Calculated properties

| compound | case | method | remark | thermochemical onset at 0 K [eV] |
|---|---|---|---|---|
| the gas-phase dissociative electron attachment e⁻ + Nb(vinyl)Cl4 → Nb(vinyl)Cl3⁻ + Cl | - | B2GP-PLYP-D3(BJ)//ωB97X-D3(BJ) | not checked against measurements | 1.10 |
| the gas-phase dissociative ionization e⁻ + IrCp(OH2) → Ir(OH2)⁺ + Cp + 2 e⁻ | - | PBE0-D3(BJ)//ωB97X-D3(BJ) | not checked against measurements; includes a large, rough spin-orbit shift; a ground state's spin is unsure | 10.76 |
| gas-phase ion-pair formation e⁻ + TiCl3(acac) → TiCl3⁻ + acac⁺ (rearranged) + e⁻ | acac: acetylacetonato | PBE0-D3(BJ)//ωB97X-D3(BJ) | not checked against measurements | 10.08 |
| F⁻ formation from gas-phase CdF by electron attachment with loss of atomic Cd | - | r2SCAN-D4//ωB97X-D3(BJ) | not checked against measurements | -0.56 |